{"compound": "α-cristobalite SiO2(101) surface with 4.9 single silanols/nm²", "system": "etch step (*O)3SiH + HF(g) → (*O)2SiHF + *OH (HF breaking the Si-O back bond), cell area 1.63 nm²", "method": "HSE06-D3(BJ)//r²SCAN+rVV10 with a ωB97M-V cluster correction", "remark": "not checked against measurements", "pre-reaction adsorption energy (negative = favorable) [eV]": -0.64, "reaction energy from separated reactants to product [eV]": 0.05}
{"compound": "Si(100)-(2×1), with one H on each dimer atom", "system": "reaction Si-H* + ZrCl4 → Si-ZrCl3* + HCl (ligand exchange on a hydrogen-ended surface), 1.18 nm² cell", "method": "HSE06-D3(BJ)//r²SCAN+rVV10", "remark": "not checked against measurements", "adsorption energy prior to reaction, negative for binding [eV]": -0.71, "net reaction energy including product desorption, from separated reactants to separated products [eV]": 1.07, "reaction energy from separated reactants to adsorbed products, before desorption [eV]": 0.66, "desorption energy of the gaseous product [eV]": 0.41}
{"compound": "Cl-terminated Ge(110)", "system": "reaction H(g) + Cl* → HCl(g) (abstraction by a radical) at a surface Ge atom, 1.36 nm² supercell", "method": "RPBE//r²SCAN+rVV10", "remark": "not checked against measurements; includes the strain of a crowded layer", "adsorption energy prior to reaction, negative for binding [eV]": 0.03, "net reaction energy including product desorption, from separated reactants to separated products [eV]": -2.05, "reaction energy from separated reactants to adsorbed products, before desorption [eV]": -1.98, "desorption energy of the gaseous product [eV]": -0.08}
{"compound": "H-terminated Si(001)-(2×1)", "system": "reaction PH3(g) + H* → PH2* + H2(g) (exchange with a surface group; the two bonds swap partners) at a surface Ge atom next to Ge, 2.36 nm² supercell", "method": "ωB97M-V//r²SCAN+rVV10", "remark": "not checked against measurements", "adsorption energy prior to reaction, negative for binding [eV]": -0.28, "net reaction energy including product desorption, from separated reactants to separated products [eV]": -0.25, "reaction energy from separated reactants to adsorbed products, before desorption [eV]": -0.29, "desorption energy of the gaseous product [eV]": 0.05}